First-principles data

r²SCAN+U+rVV10 shifted to the HSE06 gap run on Tl4VCl7 in C2/m, #12 finished: calculated onset above band gap = 0.23 eV, onset of direct absorption at 10 per μm = 4.60 eV, direct absorption at 589 nm = 0.40 per μm, efficiency of an ideal solar cell 0.5 μm thick by direct absorption = 12.7 %
DFT-r2SCAN run on NbZn2Al in P4/mmm, #123 finished: elastic constant (C11) = 254 GPa, elastic constant (C12) = 79.6 GPa, elastic constant (C13) = 81.7 GPa, elastic constant (C33) = 242 GPa, elastic constant (C44) = 103 GPa, elastic constant (C66) = 91.2 GPa
r²SCAN+rVV10 shifted to the HSE06 gap run on Tl2CaGeBr6 in R3, #146 finished: onset of direct absorption at 1 per μm = 4.07 eV, calculated onset above band gap = 0.14 eV, onset of direct absorption at 10 per μm = 4.21 eV, direct absorption at 589 nm = 0.00 per μm, efficiency of an ideal solar cell 0.5 μm thick by direct absorption = 0.0 %
DFT-HSE06 run on C8H24MnN2Se10Sn4 in I-4, #82 finished: calculated band gap = 2.1 eV
DFT-r2SCAN run on Sc2PdCu2 in P4/mbm, #127 finished: interband ε2 (3 eV) = 12, interband ε2 (5 eV) = 7.5
r²SCAN+U run on NiZrTeO6 in P-31c finished: distance to the next valence band of its spin = 0.10 eV
DFT-r2SCAN run on Y2AgAu3 in P-3m1, #164 finished: reflectance (450 nm) = 43 %, reflectance (550 nm) = 55 %, reflectance (633 nm) = 58 %, reflectance (650 nm) = 60 %
DFT-r2SCAN run on Sr3Zn2Ga2 in C2/m, #12 finished: elastic constant (C11) = 54.4 GPa, elastic constant (C12) = 19.8 GPa, elastic constant (C13) = 22.1 GPa, elastic constant (C22) = 63.8 GPa, elastic constant (C23) = 17.0 GPa, elastic constant (C33) = 63.6 GPa
DFT-r2SCAN run on Cr4ZnC2As in P-6m2, #187 finished: shear modulus = 76.4 GPa, Young's modulus = 192 GPa, Poisson ratio = 0.26, density = 6.42 g/cm³, hydrostatic bulk modulus = 132 GPa, universal anisotropy index = 0.07
DFT-r2SCAN run on CsCl-type ErMg finished: electrons per atom (filled shells, Er 5d) = 2.5, band centre from the Fermi level (filled shells, Er 5d) = -1.16 eV
DFT-r2SCAN run on TaNbMo2B4 in Amm2 finished: formation energy = -0.7 eV/atom
DFT-r2SCAN run on Eu2Ge in Pnma, #62 finished: mean Bader basin volume (Eu) = 24.2 Å³, mean Bader basin volume (Ge) = 41.0 Å³
DFT-r2SCAN run on NbCoPt6 in C2/m, #12 finished: electrons per atom (filled shells, Nb 4d) = 4.0, band centre from the Fermi level (filled shells, Nb 4d) = -3.55 eV, electrons per atom (filled shells, Co 3d) = 7.5, band centre from the Fermi level (filled shells, Co 3d) = -2.65 eV, electrons per atom (filled shells, Pt 5d) = 8.9, band centre from the Fermi level (filled shells, Pt 5d) = -3.54 eV
r²SCAN+rVV10 run on Ba2N2I in C2/c, #15 finished: electrons per atom (filled shells, Ba 5p) = 5.9, band centre from the Fermi level (filled shells, Ba 5p) = -13.65 eV, electrons per atom (filled shells, N 2p) = 3.8, band centre from the Fermi level (filled shells, N 2p) = -4.57 eV, electrons per atom (filled shells, I 5p) = 5.6, band centre from the Fermi level (filled shells, I 5p) = -4.24 eV
r²SCAN+rVV10 run on C20H5F5 in P-1, #2 finished: electron density of states mass = 10 m_e, effective density of conduction states at 300 K = 8.2e+20 per cm³, distance to the next conduction band = 0.04 eV, hole mass = 21 m_e, hole density of states mass = 11 m_e, effective density of valence states at 300 K = 9.3e+20 per cm³
DFT-r2SCAN run on YCu2Al in R-3m finished: states at the Fermi level per eV per atom of its element (Y 4d) = 0.63, states at the Fermi level per eV per atom of its element (Cu 3d) = 0.072, states at the Fermi level per eV per atom of its element (Al 3p) = 0.37
r²SCAN+U run on Li3W(PO4)2 in C2/m, #12 finished: calculated band gap = 4.5 eV
DFT-r2SCAN run on Sc2TiPd3 in Cmmm, #65 finished: electrons per atom (filled shells, Sc 3d) = 1.7, band centre from the Fermi level (filled shells, Sc 3d) = -2.26 eV, electrons per atom (filled shells, Ti 3d) = 2.8, band centre from the Fermi level (filled shells, Ti 3d) = -2.37 eV, electrons per atom (filled shells, Pd 4d) = 9.2, band centre from the Fermi level (filled shells, Pd 4d) = -3.80 eV
r²SCAN shifted to the HSE06 gap with spin–orbit coupling run on Rb2LiYAt6 in Fm-3m, #225 finished: refractive index at long wavelengths = 2.12, electronic permittivity = 4.50, refractive index at 589 nm = 2.29, Abbe number = 6.9, onset of direct absorption at 1 per μm = 2.87 eV, calculated onset above band gap = 0.07 eV
r²SCAN shifted to the HSE06 gap run on Zr2Ru3Sb2 in R3m, #160 finished: calculated onset above band gap = 0.15 eV, onset of direct absorption at 10 per μm = 1.75 eV, direct absorption at 589 nm = 68 per μm, efficiency of an ideal solar cell 0.5 μm thick by direct absorption = 28.4 %
r²SCAN+rVV10 run on RbMnAs in P4/nmm, #129 finished: formation energy = -0.7 eV/atom
r²SCAN+rVV10 run on C5H10N2O6 in P21 finished: mean Bader charge (C) = 1.19 e, mean Bader charge (H) = 0.42 e, mean Bader charge (O) = -1.25 e, mean Bader charge (N) = -1.31 e
r²SCAN+U run on Mg6CoO8 in Fm-3m finished: mean Bader basin volume (Mg) = 4.5 Å³, mean Bader basin volume (Co) = 6.6 Å³, mean Bader basin volume (O) = 13.9 Å³
DFT-r2SCAN run on Y8NiPd2 in C2/m, #12 finished: shear modulus = 22.2 GPa, Young's modulus = 58.7 GPa, Poisson ratio = 0.32, density = 5.68 g/cm³, hydrostatic bulk modulus = 55.1 GPa, universal anisotropy index = 0.64